Calculated properties

formula & functional & Nb–H internuclear separation for the new bond in the first-listed product [angstrom] & Mayer bond index for the Nb-H bond formed in the first product & Hirshfeld charge of Nb in the first product [e] \\
\hline
exchange reaction NbH$_{3}$Cl$_{2}$(g) + BH$_{3}$(g) → NbH$_{4}$Cl(g) + BH$_{2}$Cl(g) & ωB97X-D3(BJ) & 1.78 & 0.96 & 0.66 \\